{"formula": "Zr₂FeSi₂", "sg": "No. 127", "case": "(100) slab, 12.3 Å slab", "xc": "r2SCAN", "electron work function [eV]": 3.68}
{"formula": "Pt2Se3Te", "sg": "P21/m", "case": "sheet, 3 layers", "xc": "HSE06+D3(BJ)", "remark": "doubtful: this k-mesh is coarse for a metal", "electron work function [eV]": 4.96}
{"formula": "nickel diselenide", "sg": "No. 164", "case": "atomically thin sheet, 5-layer-thick film", "xc": "optB86b-vdW", "electron work function [eV]": 5.28}
{"formula": "Mg₂V₃O₈", "sg": "No. 12", "case": "(100) slab, 14.6 Å slab", "xc": "PBEsol", "electron work function [eV]": 3.04}
{"formula": "tetragonal GeP", "sg": "I4mm", "case": "(110) surface, 5.0 Å film", "xc": "PBEsol", "electron work function [eV]": 5.00}
{"formula": "SrAuZn3", "sg": "I4mm", "case": "(100) surface, 6.4 Å film", "xc": "PBEsol", "electron work function [eV]": 3.36}
{"formula": "ZrTiCu", "sg": "No. 107", "case": "(110) slab, 8.6 Å slab", "xc": "r2SCAN+SOC", "electron work function [eV]": 3.86}
{"formula": "RhCuSe4", "sg": "P2/m", "case": "(100) surface, 4.8 Å film", "xc": "PBEsol", "electron work function [eV]": 5.31}
{"formula": "Sr6SiSn2", "sg": "P-62m", "case": "(10-10) surface, 7.5 Å film", "xc": "LDA", "electron work function [eV]": 1.52}
{"formula": "TaPt", "sg": "No. 123", "case": "(101) slab, 13.8 Å slab", "xc": "HSE06", "electron work function [eV]": 4.90}
{"formula": "Fe4Zn3", "sg": "I4/mmm", "case": "(101) surface, 8.6 Å film", "xc": "N12", "electron work function [eV]": 3.69}
{"formula": "GeSbTe₃", "case": "atomically thin sheet", "xc": "PBEsol", "electron work function [eV]": 4.87}
{"formula": "Cr₂Mn", "sg": "No. 164", "case": "(0001) slab, 12.2 Å slab", "xc": "vdW-DF3-opt1", "remark": "doubtful", "electron work function [eV]": 4.27}
{"formula": "VPd₃", "sg": "No. 194", "case": "(0001) slab, 8.8 Å slab", "xc": "HSE06", "remark": "doubtful: the cells may be in different spin or electronic states, so their differences needn't come from the stated change", "electron work function [eV]": 4.52}
{"formula": "Mg₂Ag₃In", "sg": "No. 65", "case": "(010) slab, 20.8 Å slab", "xc": "PBEsol", "remark": "doubtful", "electron work function [eV]": 4.30}
{"formula": "Fe₇Ir", "sg": "No. 139", "case": "(100) slab, 8.0 Å slab", "xc": "HSE06", "electron work function [eV]": 4.79}
{"formula": "MnCuGa", "sg": "No. 189", "case": "(10-10) slab, 14.1 Å slab", "xc": "r2SCAN", "electron work function [eV]": 4.40}
{"formula": "Ca3PdIn3Ge2", "sg": "P-62m", "case": "(10-10) surface, 12.6 Å film", "xc": "HSE06", "electron work function [eV]": 3.26}
{"formula": "Au₅In", "sg": "No. 10", "case": "(110) slab, 8.5 Å slab", "xc": "WC", "remark": "doubtful: the cells may differ in a second way, such as a distortion that only some of them made, so their differences needn't come from the stated change", "electron work function [eV]": 4.73}
{"formula": "La₂Sc₂BiSb", "sg": "No. 107", "case": "(100) slab, 9.0 Å slab", "xc": "AM05", "electron work function [eV]": 2.70}
{"formula": "MoVSe₂Te₂", "sg": "No. 6", "case": "atomically thin sheet, 1-layer", "xc": "v2-sregTM", "remark": "doubtful", "electron work function [eV]": 5.57}
{"formula": "Mg₄In₃", "sg": "No. 176", "case": "(0001) slab, 13.2 Å slab", "xc": "PBEsol", "electron work function [eV]": 3.76}
{"formula": "Hf₂Ti₄In₃", "sg": "No. 12", "case": "(100) slab, 20.7 Å slab", "xc": "vdW-DF-cx", "electron work function [eV]": 3.42}
{"formula": "LuCd", "case": "slab cut parallel to the (110) plane, approx. thickness 13 Å, In instead of the outermost Cd", "xc": "WC", "electron work function [eV]": 3.68}
{"formula": "Nb₂Si", "sg": "No. 140", "case": "(100) slab, 6.1 Å slab", "xc": "r2SCAN+SOC", "electron work function [eV]": 3.56}
{"formula": "RuRh₂NiAl₄", "sg": "No. 99", "case": "(110) slab, 4.2 Å slab", "xc": "HSE06", "electron work function [eV]": 4.75}
{"formula": "BaRu₂Ge₂", "sg": "No. 70", "case": "(100) slab, 11.0 Å slab", "xc": "r2SCAN", "electron work function [eV]": 3.72}
{"formula": "Ag₆Cu", "sg": "No. 148", "case": "(11-20) slab, 11.2 Å slab", "xc": "r2SCAN", "electron work function [eV]": 4.16}
{"formula": "Ca₃Pt₂In₃", "sg": "No. 189", "case": "(10-10) slab, 19.1 Å slab", "xc": "HSEsol", "electron work function [eV]": 2.93}
{"formula": "Sc3RuPt2", "sg": "P4/mmm", "case": "(110) surface, 4.6 Å film", "xc": "r2SCAN", "electron work function [eV]": 3.76}
{"formula": "hexagonal close-packed elemental tin", "case": "(11-20) slab, 10.1 Å slab", "xc": "r2SCAN", "electron work function [eV]": 4.04, "experiment": "Sn (phase not stated): work function = 4.42 eV (polycrystal, less well substantiated, contact potential difference)"}
{"formula": "Ni₃In", "sg": "No. 139", "case": "(100) slab, 3.8 Å slab", "xc": "vdW-DF-C09", "electron work function [eV]": 4.47}